Simulation summary

Formula & Case & Theory & Remark & Result \\
\hline
non-crystalline In–Ga–Zn oxide with [In]:[Ga]:[Zn] = 3:2:1 & O atom (neighbours Ga at 1.91 Å (which has 3 O), In at 2.20 Å (6 O), In at 2.25 Å (6 O), In at 2.27 Å (6 O); 2.53 Å from the defect) at an O vacancy with one H 2.0 Å away (charge -1; as H on metal; the missing O was bonded to 3 In and 1 Ga; the metals nearest to the vacant site are Ga at 1.8 Å, In at 1.8 Å, In at 2.2 Å, In at 2.4 Å and Ga at 3.8 Å) & r2SCAN & not checked against measurements; a learned potential made the glass; it may ionize in a larger cell; metals trap two of the electrons, and in HSE06 such forms are almost never as stable as charge +1; without the cell's charged background, about 0.2 eV higher per unit of positive charge; with the core hole its sign may differ & initial-state O 1s binding-energy shift (relative to its element's mean in the defect-free film) 0.04 eV; initial-state O 1s binding-energy shift (relative to the same atom without the defect) -0.38 eV \\
amorphous In-Ga-Zn oxide (In:Ga:Zn = 2:1:2) & O atom (bonded to 3 In and 1 Zn; 2.62 Å from the defect) at an O vacancy holding one H (charge -1; as H on metal; the missing O was bonded to 3 In and 1 Zn; nearest metals In at 1.8 Å, In at 2.2 Å, Zn at 2.2 Å, In at 2.3 Å and Zn at 3.7 Å) & r2SCAN & not checked against measurements; a learned potential made the glass; it may ionize in a larger cell; metals trap two of the electrons, and in HSE06 such forms are almost never as stable as charge +1; without the cell's charged background, about 0.2 eV higher per unit of positive charge; with the core hole its sign may differ & initial-state O 1s binding-energy shift (relative to its element's mean in the defect-free film) -0.27 eV; initial-state O 1s binding-energy shift (relative to the same atom without the defect) 0.08 eV \\
amorphous In-Ga-Zn oxide (In:Ga:Zn = 2:3:1) & O atom (bonded to 3 In and 1 Zn; 3.81 Å from the defect) at an O vacancy holding one H (charge +1; as H on metal; the missing O was bonded to 3 In and 1 Ga; nearest metals In at 2.3 Å, In at 2.4 Å, Ga at 2.4 Å, In at 2.5 Å and Ga at 2.8 Å) & r2SCAN & not checked against measurements; a learned potential made the glass; without the cell's charged background, about 0.2 eV higher per unit of positive charge; with the core hole its sign may differ & initial-state O 1s binding-energy shift (relative to its element's mean in the defect-free film) -0.02 eV; initial-state O 1s binding-energy shift (relative to the same atom without the defect) -0.03 eV \\
non-crystalline In–Ga–Zn oxide with [In]:[Ga]:[Zn] = 3:1:1 & O atom (neighbours Ga at 1.87 Å (which has 4 O), In at 2.19 Å (5 O), In at 2.26 Å (3 O), In at 2.29 Å (6 O); 2.47 Å from the defect) at an O vacancy with one H 2.7 Å away (charge -1; as H on metal; the missing O was bonded to 2 In and 1 Ga; the metals nearest to the vacant site are In at 1.5 Å, Ga at 1.7 Å, In at 2.9 Å, Zn at 3.2 Å and In at 3.3 Å) & r2SCAN & not checked against measurements; a learned potential made the glass; metals trap two of the electrons, and in HSE06 such forms are almost never as stable as charge +1; includes a lasting rearrangement of the glass; without the cell's charged background, about 0.2 eV higher per unit of positive charge; with the core hole its sign may differ & initial-state O 1s binding-energy shift (relative to its element's mean in the defect-free film) 0.72 eV; initial-state O 1s binding-energy shift (relative to the same atom without the defect) 0.87 eV \\
indium zinc oxide (amorphous, 1 In per 2 Zn) & O atom (bonded to 2 In and 2 Zn; 2.97 Å from the defect) at an O vacancy (charge +2; the missing O was bonded to 2 In and 2 Zn; nearest metals Zn at 2.1 Å, Zn at 2.3 Å, In at 2.4 Å, In at 2.4 Å and Zn at 2.8 Å) & r2SCAN & not checked against measurements; a learned potential made the glass; includes a lasting rearrangement of the glass; without the cell's charged background, about 0.2 eV higher per unit of positive charge; with the core hole its sign may differ & initial-state O 1s binding-energy shift (relative to its element's mean in the defect-free film) 0.11 eV; initial-state O 1s binding-energy shift (relative to the same atom without the defect) 0.25 eV \\
amorphous Ga-Zn oxide (Ga:Zn = 5:1) & O atom (bonded to 3 Ga; to 4 Ga without the defect; 2.45 Å from the defect) at an O vacancy (charge 0; the missing O was bonded to 3 Ga; nearest metals Ga at 1.4 Å, Ga at 1.6 Å, Ga at 2.0 Å, Ga at 2.8 Å and Zn at 3.1 Å) & r2SCAN & not checked against measurements; a learned potential made the glass; with the core hole its sign may differ & initial-state O 1s binding-energy shift (relative to its element's mean in the defect-free film) 0.52 eV; initial-state O 1s binding-energy shift (relative to the same atom without the defect) 0.23 eV \\
non-crystalline In–Ga–Zn oxide with [In]:[Ga]:[Zn] = 1:4:1 & O atom (bonded to 1 In and 2 Ga; 2.35 Å from the defect) at interstitial H (charge -1; as a hydroxyl; nearest metals In at 2.4 Å, Ga at 2.5 Å, Ga at 2.7 Å, In at 2.8 Å and In at 2.8 Å) & r2SCAN & not checked against measurements; a learned potential made the glass; metals trap two of the electrons, and in HSE06 such forms are almost never as stable as charge +1; includes a lasting rearrangement of the glass; without the cell's charged background, about 0.2 eV higher per unit of positive charge; with the core hole its sign may differ & initial-state O 1s binding-energy shift (relative to its element's mean in the defect-free film) 0.20 eV; initial-state O 1s binding-energy shift (relative to the same atom without the defect) 0.23 eV \\
indium zinc oxide (amorphous, 2 In per 1 Zn) & O atom (bonded to 3 In; 3.72 Å from the defect) at two interstitial H from a split H2 (charge 0; as one H on metal and a hydroxyl; the metals nearest to either H are Zn at 1.6 Å, Zn at 2.4 Å, In at 2.5 Å, Zn at 2.6 Å and In at 2.7 Å) & r2SCAN & not checked against measurements; a learned potential made the glass; with the core hole its sign may differ & initial-state O 1s binding-energy shift (relative to its element's mean in the defect-free film) 0.21 eV; initial-state O 1s binding-energy shift (relative to the same atom without the defect) 0.12 eV \\
amorphous In-Zn oxide (In:Zn = 5:1) & O atom (bonded to 4 In; 3.51 Å from the defect) at interstitial H (charge -1; as H on metal; nearest metals In at 1.9 Å, In at 1.9 Å, In at 3.2 Å, In at 3.2 Å and In at 3.5 Å) & r2SCAN & not checked against measurements; a learned potential made the glass; usually not the lowest form at this charge; includes a lasting rearrangement of the glass; without the cell's charged background, about 0.2 eV higher per unit of positive charge; with the core hole its sign may differ & initial-state O 1s binding-energy shift (relative to its element's mean in the defect-free film) 0.45 eV; initial-state O 1s binding-energy shift (relative to the same atom without the defect) -0.07 eV \\
gallium zinc oxide (amorphous, 1 Ga per 5 Zn) & O atom (bonded to 4 Zn; 3.54 Å from the defect) at interstitial H (charge -1; as a hydroxyl; nearest metals Zn at 2.5 Å, Zn at 2.5 Å, Zn at 2.6 Å, Zn at 2.6 Å and Zn at 2.9 Å) & r2SCAN & not checked against measurements; a learned potential made the glass; it may ionize in a larger cell; metals trap two of the electrons, and in HSE06 such forms are almost never as stable as charge +1; includes a lasting rearrangement of the glass; without the cell's charged background, about 0.2 eV higher per unit of positive charge; with the core hole its sign may differ & initial-state O 1s binding-energy shift (relative to its element's mean in the defect-free film) -0.22 eV; initial-state O 1s binding-energy shift (relative to the same atom without the defect) -0.34 eV \\
amorphous InGaZnO4 with a low mass density of 5.24 g cm⁻³ & O atom (bonded to 3 In and 1 Zn; 3.51 Å from the defect) at an O vacancy with one H 3.9 Å away (charge -1; as H on metal; the missing O was bonded to 2 In and 1 Ga; the metals nearest to the vacant site are In at 1.6 Å, In at 2.0 Å, In at 2.9 Å, In at 3.5 Å and Ga at 3.5 Å) & r2SCAN & not checked against measurements; a learned potential made the glass; metals trap two of the electrons, and in HSE06 such forms are almost never as stable as charge +1; without the cell's charged background, about 0.2 eV higher per unit of positive charge; with the core hole its sign may differ & initial-state O 1s binding-energy shift (relative to its element's mean in the defect-free film) 0.01 eV; initial-state O 1s binding-energy shift (relative to the same atom without the defect) -0.45 eV \\
non-crystalline In–Ga–Zn oxide with [In]:[Ga]:[Zn] = 4:1:1 & O atom (bonded to 4 In; 3.58 Å from the defect) at an O vacancy holding one H (charge -1; as H on metal; the missing O was bonded to 4 In; nearest metals In at 1.8 Å, In at 2.1 Å, In at 2.5 Å, In at 2.5 Å and Ga at 3.4 Å) & r2SCAN & not checked against measurements; a learned potential made the glass; it may ionize in a larger cell; metals trap two of the electrons, and in HSE06 such forms are almost never as stable as charge +1; without the cell's charged background, about 0.2 eV higher per unit of positive charge; with the core hole its sign may differ & initial-state O 1s binding-energy shift (relative to its element's mean in the defect-free film) -0.07 eV; initial-state O 1s binding-energy shift (relative to the same atom without the defect) -0.17 eV \\
Ga2O3 with an amorphous structure & O atom (bonded to 3 Ga; 2.72 Å from the defect) at an O vacancy (charge +2; the missing O was bonded to 2 Ga; nearest metals Ga at 2.5 Å, Ga at 2.9 Å, Ga at 3.2 Å, Ga at 3.4 Å and Ga at 3.6 Å) & r2SCAN & not checked against measurements; a learned potential made the glass; includes a lasting rearrangement of the glass; without the cell's charged background, about 0.2 eV higher per unit of positive charge; with the core hole its sign may differ & initial-state O 1s binding-energy shift (relative to its element's mean in the defect-free film) 0.98 eV; initial-state O 1s binding-energy shift (relative to the same atom without the defect) 0.18 eV \\
amorphous In-Zn oxide (In:Zn = 1:5) & O atom (bonded to 3 Zn; to 4 Zn without the defect; 2.98 Å from the defect) at interstitial H (charge -1; as H on metal; nearest metals Zn at 1.6 Å, Zn at 1.7 Å, Zn at 2.4 Å, Zn at 2.5 Å and In at 3.1 Å) & r2SCAN & not checked against measurements; a learned potential made the glass; usually not the lowest form at this charge; without the cell's charged background, about 0.2 eV higher per unit of positive charge; with the core hole its sign may differ & initial-state O 1s binding-energy shift (relative to its element's mean in the defect-free film) -1.16 eV; initial-state O 1s binding-energy shift (relative to the same atom without the defect) -0.53 eV \\
non-crystalline In–Ga–Zn oxide with [In]:[Ga]:[Zn] = 2:1:1 & O atom (bonded to 2 In, 1 Ga and 1 Zn; 2.70 Å from the defect) at an O vacancy (charge +2; the missing O was bonded to 2 Ga and 1 Zn; nearest metals Ga at 1.8 Å, Zn at 1.9 Å, Ga at 2.7 Å, Ga at 2.7 Å and Ga at 3.4 Å) & r2SCAN & not checked against measurements; a learned potential made the glass; without the cell's charged background, about 0.2 eV higher per unit of positive charge; with the core hole its sign may differ & initial-state O 1s binding-energy shift (relative to its element's mean in the defect-free film) 0.67 eV; initial-state O 1s binding-energy shift (relative to the same atom without the defect) 0.41 eV \\
non-crystalline In–Ga–Zn oxide with [In]:[Ga]:[Zn] = 1:2:1 & O atom (bonded to 1 In, 1 Ga and 1 Zn; 2.93 Å from the defect) at an O vacancy with one H 2.3 Å away (charge -1; as H on metal; the missing O was bonded to 1 In, 2 Ga and 1 Zn; the metals nearest to the vacant site are Ga at 1.6 Å, In at 1.7 Å, Ga at 2.5 Å, Zn at 2.6 Å and In at 3.7 Å) & r2SCAN & not checked against measurements; a learned potential made the glass; metals trap two of the electrons, and in HSE06 such forms are almost never as stable as charge +1; without the cell's charged background, about 0.2 eV higher per unit of positive charge; with the core hole its sign may differ & initial-state O 1s binding-energy shift (relative to its element's mean in the defect-free film) -0.15 eV; initial-state O 1s binding-energy shift (relative to the same atom without the defect) -0.31 eV \\
amorphous In-Ga oxide (In:Ga = 3:1) & O atom (bonded to 3 In and 1 Ga; 3.71 Å from the defect) (the higher in shift of 2 such) at interstitial H (charge -1; as a hydroxyl; nearest metals Ga at 2.3 Å, In at 2.6 Å, In at 2.8 Å, Ga at 3.0 Å and In at 3.3 Å) & r2SCAN & not checked against measurements; a learned potential made the glass; the structure isn't a minimum in HSE06; it may ionize in a larger cell; metals trap two of the electrons, and in HSE06 such forms are almost never as stable as charge +1; includes a lasting rearrangement of the glass; without the cell's charged background, about 0.2 eV higher per unit of positive charge; with the core hole its sign may differ & initial-state O 1s binding-energy shift (relative to its element's mean in the defect-free film) 0.65 eV; initial-state O 1s binding-energy shift (relative to the same atom without the defect) 0.69 eV \\
amorphous Ga-Zn oxide (Ga:Zn = 1:1) & O atom (bonded to 4 Zn; 3.30 Å from the defect) at interstitial H (charge -1; as H on metal; nearest metals Ga at 1.6 Å, Ga at 2.5 Å, Zn at 2.7 Å, Ga at 2.8 Å and Zn at 3.0 Å) & r2SCAN & not checked against measurements; a learned potential made the glass; usually not the lowest form at this charge; includes a lasting rearrangement of the glass; without the cell's charged background, about 0.2 eV higher per unit of positive charge; with the core hole its sign may differ & initial-state O 1s binding-energy shift (relative to its element's mean in the defect-free film) -0.16 eV; initial-state O 1s binding-energy shift (relative to the same atom without the defect) 0.01 eV \\
indium gallium oxide (amorphous, 2 In per 1 Ga) & O atom (bonded to 4 In; 2.44 Å from the defect) at an O vacancy (charge +2; the missing O was bonded to 3 In and 1 Ga; nearest metals Ga at 1.8 Å, In at 2.1 Å, In at 2.1 Å, In at 2.6 Å and Ga at 3.8 Å) & r2SCAN & not checked against measurements; a learned potential made the glass; includes a lasting rearrangement of the glass; without the cell's charged background, about 0.2 eV higher per unit of positive charge; with the core hole its sign may differ & initial-state O 1s binding-energy shift (relative to its element's mean in the defect-free film) 0.13 eV; initial-state O 1s binding-energy shift (relative to the same atom without the defect) 0.01 eV \\
amorphous In-Ga-Zn oxide (In:Ga:Zn = 1:3:6) & O atom (bonded to 1 Ga and 3 Zn; 3.70 Å from the defect) at interstitial H (charge +1; as a hydroxyl; nearest metals Zn at 2.4 Å, Zn at 2.4 Å, Zn at 2.5 Å, Ga at 2.6 Å and Zn at 2.6 Å) & r2SCAN & not checked against measurements; a learned potential made the glass; without the cell's charged background, about 0.2 eV higher per unit of positive charge; with the core hole its sign may differ & initial-state O 1s binding-energy shift (relative to its element's mean in the defect-free film) 0.43 eV; initial-state O 1s binding-energy shift (relative to the same atom without the defect) -0.15 eV \\
indium gallium oxide (amorphous, 1 In per 2 Ga) & O atom (bonded to 1 In and 2 Ga; 2.59 Å from the defect) at interstitial H (charge -1; as H on metal; nearest metals Ga at 1.7 Å, Ga at 1.9 Å, In at 3.3 Å, Ga at 3.4 Å and Ga at 3.4 Å) & r2SCAN & not checked against measurements; a learned potential made the glass; usually not the lowest form at this charge; without the cell's charged background, about 0.2 eV higher per unit of positive charge; with the core hole its sign may differ & initial-state O 1s binding-energy shift (relative to its element's mean in the defect-free film) -0.18 eV; initial-state O 1s binding-energy shift (relative to the same atom without the defect) -0.30 eV \\
gallium zinc oxide (amorphous, 2 Ga per 1 Zn) & O atom (neighbours Ga at 1.84 Å (which has 4 O), Zn at 1.92 Å (5 O), Zn at 2.02 Å (4 O), Zn at 2.18 Å (4 O)), defect-free quenched configuration #6 & r2SCAN & not checked against measurements; a learned potential made the glass & initial-state O 1s binding-energy shift (relative to its element's mean in the defect-free film) -0.17 eV \\
non-crystalline In–Ga–Zn oxide with [In]:[Ga]:[Zn] = 1:3:2 & O atom (bonded to 2 Ga and 1 Zn; 2.84 Å from the defect) at an O vacancy with one H 3.8 Å away (charge -1; as H on metal; the missing O was bonded to 3 Ga; the metals nearest to the vacant site are Ga at 1.4 Å, In at 2.1 Å, Zn at 2.4 Å, Ga at 3.3 Å and Ga at 3.4 Å) & r2SCAN & not checked against measurements; a learned potential made the glass; metals trap two of the electrons, and in HSE06 such forms are almost never as stable as charge +1; without the cell's charged background, about 0.2 eV higher per unit of positive charge; with the core hole its sign may differ & initial-state O 1s binding-energy shift (relative to its element's mean in the defect-free film) -0.26 eV; initial-state O 1s binding-energy shift (relative to the same atom without the defect) -0.40 eV \\
non-crystalline In–Ga–Zn oxide with [In]:[Ga]:[Zn] = 5:1:6 & O atom (neighbours Zn at 1.90 Å (which has 3 O), Zn at 1.97 Å (4 O), Zn at 2.04 Å (5 O), In at 2.48 Å (5 O); 2.96 Å from the defect) at interstitial H (charge -1; as H on metal; nearest metals Zn at 1.7 Å, In at 1.9 Å, Zn at 2.2 Å, Zn at 3.3 Å and Zn at 3.3 Å) & r2SCAN & not checked against measurements; a learned potential made the glass; usually not the lowest form at this charge; without the cell's charged background, about 0.2 eV higher per unit of positive charge; with the core hole its sign may differ & initial-state O 1s binding-energy shift (relative to its element's mean in the defect-free film) -0.18 eV; initial-state O 1s binding-energy shift (relative to the same atom without the defect) -0.72 eV \\
amorphous In-Ga oxide (In:Ga = 1:5) & O atom (bonded to 1 In and 2 Ga; 2.82 Å from the defect) at an O vacancy with one H 4.1 Å away (charge +1; as H on metal; the missing O was bonded to 3 Ga; the metals nearest to the vacant site are Ga at 2.2 Å, Ga at 2.6 Å, Ga at 2.9 Å, Ga at 3.1 Å and Ga at 3.1 Å) & r2SCAN & not checked against measurements; a learned potential made the glass; without the cell's charged background, about 0.2 eV higher per unit of positive charge; with the core hole its sign may differ & initial-state O 1s binding-energy shift (relative to its element's mean in the defect-free film) 0.11 eV; initial-state O 1s binding-energy shift (relative to the same atom without the defect) -0.13 eV \\
gallium zinc oxide (amorphous, 1 Ga per 2 Zn) & O atom (bonded to 1 Ga and 2 Zn; 3.82 Å from the defect) at an O vacancy with one H 4.0 Å away (charge -1; as H on metal; the missing O was bonded to 1 Ga and 2 Zn; the metals nearest to the vacant site are Zn at 1.4 Å, Zn at 1.7 Å, Ga at 2.1 Å, Ga at 3.1 Å and Zn at 3.2 Å) & r2SCAN & not checked against measurements; a learned potential made the glass; metals trap two of the electrons, and in HSE06 such forms are almost never as stable as charge +1; without the cell's charged background, about 0.2 eV higher per unit of positive charge; with the core hole its sign may differ & initial-state O 1s binding-energy shift (relative to its element's mean in the defect-free film) -0.23 eV; initial-state O 1s binding-energy shift (relative to the same atom without the defect) -0.10 eV \\
indium gallium oxide (amorphous, 1 In per 1 Ga) & O atom (bonded to 3 Ga; 3.72 Å from the defect) at an O vacancy with one H 3.7 Å away (charge -1; as H on metal; the missing O was bonded to 1 In and 2 Ga; the metals nearest to the vacant site are In at 1.5 Å, In at 2.0 Å, In at 2.4 Å, In at 3.3 Å and Ga at 3.3 Å) & r2SCAN & not checked against measurements; a learned potential made the glass; it may ionize in a larger cell; metals trap two of the electrons, and in HSE06 such forms are almost never as stable as charge +1; without the cell's charged background, about 0.2 eV higher per unit of positive charge; with the core hole its sign may differ & initial-state O 1s binding-energy shift (relative to its element's mean in the defect-free film) 0.13 eV; initial-state O 1s binding-energy shift (relative to the same atom without the defect) 0.02 eV \\
In2O3 with an amorphous structure & O atom (bonded to 3 In; 3.32 Å from the defect) at an O vacancy with one H 3.3 Å away (charge -1; as H on metal; the missing O was bonded to 3 In; the metals nearest to the vacant site are In at 1.4 Å, In at 1.9 Å, In at 2.3 Å, In at 3.1 Å and In at 3.8 Å) & r2SCAN & not checked against measurements; a learned potential made the glass; metals trap two of the electrons, and in HSE06 such forms are almost never as stable as charge +1; without the cell's charged background, about 0.2 eV higher per unit of positive charge; with the core hole its sign may differ & initial-state O 1s binding-energy shift (relative to its element's mean in the defect-free film) -0.27 eV; initial-state O 1s binding-energy shift (relative to the same atom without the defect) -0.04 eV \\
indium zinc oxide (amorphous, 1 In per 1 Zn) & O atom (bonded to 2 In and 2 Zn; 3.64 Å from the defect) at interstitial H (charge -1; as a hydroxyl; nearest metals Zn at 2.3 Å, In at 2.5 Å, Zn at 2.5 Å, Zn at 2.7 Å and In at 3.0 Å) & r2SCAN & not checked against measurements; a learned potential made the glass; it may ionize in a larger cell; metals trap two of the electrons, and in HSE06 such forms are almost never as stable as charge +1; includes a lasting rearrangement of the glass; without the cell's charged background, about 0.2 eV higher per unit of positive charge; with the core hole its sign may differ & initial-state O 1s binding-energy shift (relative to its element's mean in the defect-free film) -0.11 eV; initial-state O 1s binding-energy shift (relative to the same atom without the defect) 0.15 eV \\
amorphous In-Ga-Zn oxide (In:Ga:Zn = 10:1:1) & O atom (bonded to 4 In; 2.47 Å from the defect) at interstitial H (charge +1; as a hydroxyl; nearest metals In at 2.5 Å, In at 2.6 Å, In at 2.6 Å, In at 2.8 Å and In at 3.1 Å) & r2SCAN & not checked against measurements; a learned potential made the glass; includes a lasting rearrangement of the glass; without the cell's charged background, about 0.2 eV higher per unit of positive charge; with the core hole its sign may differ & initial-state O 1s binding-energy shift (relative to its element's mean in the defect-free film) -0.21 eV; initial-state O 1s binding-energy shift (relative to the same atom without the defect) -0.19 eV \\
HfO2/SiO2 on Si0.5Ge0.5(001) strained to Si & model's only O atom bonded to three Hf in the amorphous SiO2 on the channel's lower face in a stack & PBEsol on HSE06 geometries & atoms' shifts narrowly missed their lab check; one small model of the interface; the alloy is an ordered stand-in; includes this model's interface dipole & initial-state O 1s binding-energy shift (relative to the mean line inside the amorphous SiO2 on the channel's upper face) 0.01 eV \\